With r2SCAN, we obtain for a substitutional Pd impurity at the Ni site (next to 2 Ge, 4 Ni and 4 Si) in PtNi₃GeSi₃ in Pm (x_Pd = 8.33%) a DOS within ~0.4 eV of EF of 0.279 states/eV per atom.
With PBEsol, we obtain for the neutral Ge vacancy in Si₃CGe₂ in I4̄m2 (calculated in a cell of 30 atoms) (remark: doubtful) a DOS within ~0.4 eV of EF of 0.078 states/eV per atom.
Calculations on C substituting for N in ZrAlN2 in P-3m1 (25% C) with WC yield a DOS within ~0.4 eV of EF of 0.216 states/eV per atom.
Calculations on a substitutional B impurity at the C site (site 3 of 4) in ordered Si₂.₅Ge₀.₅C₂ in Cm (1/12 substitution) with r2SCAN yield a DOS within ~0.4 eV of EF of 0.047 states/eV per atom.
Calculations on Zr₃WTiC₅ in R3m with PBE yield a DOS within ~0.4 eV of EF of 0.251 states/eV per atom.
With PBEsol, we obtain for a substitutional Hf impurity at the Nb site in YNbB₄ in Pmmm (1/4 substitution) a DOS within ~0.4 eV of EF of 0.137 states/eV per atom.
Calculations on ZrTiSe₂S₂ in P3m1 with LDA yield a DOS within ~0.4 eV of EF of 0.246 states/eV per atom.
Calculations on Sb substituting for S in Cu2STe in P4mm (6.25% Sb) with PBE+D3(BJ) yield a DOS within ~0.4 eV of EF of 0.535 states/eV per atom.
Calculations on the neutral Ge vacancy (next to 1 Si and 3 Sn) in ordered Sn₀.₂₅Si₀.₂₅Ge₀.₅ in R3m (calculated in a cell of 28 atoms) with PBE yield a DOS within ~0.4 eV of EF of 0.216 states/eV per atom.
With r2SCAN, we obtain for a sheet of TiSnS2Se2 a DOS within ~0.4 eV of EF of 0.186 states/eV per atom.
With r2SCAN+D3(BJ)-ATM, we obtain for TiMoSi in Ima2 a DOS within ~0.4 eV of EF of 0.699 states/eV per atom.
Calculations on a substitutional Hf impurity at the Y site in LiYGa₄ in P6̄m2 (x_Hf = 16.7%) with rev-vdW-DF2 (remark: doubtful) yield a DOS within ~0.4 eV of EF of 0.182 states/eV per atom.
Calculations on fluorite-type CoSi2 in Fm-3m with PBEsol yield a DOS within ~0.4 eV of EF of 0.347 states/eV per atom.
Calculations on Zr₂TaTiSi₈ in C222 with LDA yield a DOS within ~0.4 eV of EF of 0.261 states/eV per atom.
Calculations on a neutral S antisite on the P site in NbPS in Immm (calculated in a cell of 30 atoms) with PBEsol (remark: doubtful) yield a DOS within ~0.4 eV of EF of 0.537 states/eV per atom.
Calculations on the neutral Al vacancy in Ti₃AlN₄ in P3m1 (calculated in a cell of 32 atoms) with PBEsol yield a DOS within ~0.4 eV of EF of 0.427 states/eV per atom.
With PBE, we obtain for a substitutional Re impurity at the Ta site in AgTaS₃ in Cmcm (1/6 substitution) a DOS within ~0.4 eV of EF of 0.151 states/eV per atom.
Calculations on Cl substituting for N (site 2 of 2) in Hf2TiN3 in C2/m (1 in 15) with PBEsol yield a DOS within ~0.4 eV of EF of 0.398 states/eV per atom.
Calculations on theta-Al2Cu in I4/mcm with vdW-DF-C09 yield a DOS within ~0.4 eV of EF of 0.341 states/eV per atom.
Calculations on a substitutional Au impurity at the Pt site (next to 2 Ag, 4 Al, 4 Cu and 2 Pt) in Pt₅AgCu₃Al₃ in P2/m (x_Au = 20%) with revPBE+SOC yield a DOS within ~0.4 eV of EF of 0.286 states/eV per atom.
With PBEsol, we obtain for α-Pt₂Si a DOS within ~0.4 eV of EF of 0.278 states/eV per atom.
With WC, we obtain for alpha-WSi₂ (ε_biaxial = -3.6%, strain plane (001)) a DOS within ~0.4 eV of EF of 0.156 states/eV per atom.
Calculations on a substitutional Zr impurity at the Ti site in Ti₂CuAl in Cmmm (x_Zr = 6.25%) with PBE yield a DOS within ~0.4 eV of EF of 0.947 states/eV per atom.
With vdW-DF-cx, we obtain for a substitutional Bi dopant in In in Im3̄m (1/32 substitution) (remark: doubtful) a DOS within ~0.4 eV of EF of 0.552 states/eV per atom.